First-principles data

Task: estimate the optB88-vdW//rev-vdW-DF2 result for MoP(PF3)3* → Mo(PF3)3* + P* on the Mo/N-terminated β-Mo2N(001) surface (remark: the same calculation in rev-vdW-DF2 missed its lab check; the program warned about an electronic state; no saddle was found on the path).
Answer: barrier along the proposed path, relative to the adsorbed reactant 0.18 eV